DFT results

Within HSEsol, AuGe4Ni4PdRh2 (I4mm) (ε_biax = +0.8% in the (001) plane) is found to have a theoretical VBM–CBM gap of 0.00 eV. Mg2S3Zn (P-3m1) (constrained to the Mg2ZnSe3 lattice) was studied in DFT-HSE06, where its theoretical VBM–CBM gap equals 2.35 eV.